First-principles data

At the DFT-r2SCAN level, In₂MgSr₂N₄ (space group C2/m) shows a V/N of 16 Å^3/atom.
According to r2SCAN+rVV10, PdCu₃SbSe₅ (space group P1̄) has a V/N of 21 Å^3/atom.
At the r2SCAN+rVV10 level, SnCd₃P₂S₂ (space group P4̄m2) shows a V/N of 25 Å^3/atom.
According to r2SCAN+rVV10, GaGe₂Sb (space group Pmma) has a V/N of 26 Å^3/atom.
At the DFT-r2SCAN level, Ge2Si (space group Cmcm) shows a V/N of 22 Å^3/atom.
At the DFT-r2SCAN level, Zr₅Si₄ (space group Pnma) shows a V/N of 19 Å^3/atom.
According to DFT-r2SCAN, SrNiAg (space group Cmcm) has a V/N of 23 Å^3/atom.
At the r2SCAN+U level, K₂Mn₇Fe₄O₂₂H₂ (space group Cm) shows a V/N of 10 Å^3/atom.
According to DFT-r2SCAN, ZrAgNS (space group Pmmn) has a V/N of 17 Å^3/atom.
At the r2SCAN+rVV10 level, CSb₇ (space group R3m) shows a V/N of 29 Å^3/atom.
At the DFT-r2SCAN level, Ir₆Ge (space group P4/mmm) shows a V/N of 15 Å^3/atom.
According to B3LYP, WIr₂O₆ (space group P4₂/mnm) has a V/N of 11 Å^3/atom.